First-principles data

monoclinic MnV2O6 by r2SCAN+U and HSE06 → electronic permittivity 5.39, ionic permittivity 12.6, refractive index 2.32, birefringence 0.251, reflectance below the gap 0.158, electronic polarisability 14.4 Å³ per formula unit
tetragonal Mg3PN (P4/mbm, #127) by r²SCAN → electronic permittivity 7.74, ionic permittivity 23.7, refractive index 2.78, birefringence 0.016, reflectance below the gap 0.222, electronic polarisability 11.9 Å³ per formula unit
orthorhombic BiAuO3 (Pbcm, #57) by HSE → electronic permittivity 6.22, refractive index 2.49, birefringence 0.406, reflectance below the gap 0.183, electronic polarisability 11.2 Å³ per formula unit
HfZrO4 (I41/a) by r²SCAN → electronic permittivity 4.90, ionic permittivity 69.3, refractive index 2.21, birefringence 0.120, reflectance below the gap 0.143, electronic polarisability 9.06 Å³ per formula unit